DFT results

RPBE//r2SCAN+rVV10 gives the reaction O-H* + O-SiMe2(NMe2)* → (O)2SiMe2* + HNMe2 (later ligand exchange; following O-H* + SiMe2(NMe2)2 → O-SiMe2(NMe2)* + HNMe2; the grafted Si is bonded to one O of the surface) on amorphous InGaZnO4 surface bearing 6.9 OH groups per nm² (lateral cell area of 1.16 nm²) (remark: not checked against measurements; one patch of a glass that a learned potential made) a reaction energy (to the separated products, at the best site found) of -0.47 eV. RPBE//rev-vdW-DF2 gives the elementary step H2O* + Cl* → HCl* + OH* on Al/Ni-terminated NiAl(110) (remark: not checked against measurements) a reaction energy (each species adsorbed separately) of 0.52 eV.